Simulation summary

Al₅RhSc [P4/mmm], Si interstitial
functional: r²SCAN
change of the cell's net moment with one Si atom added: 0.00 μB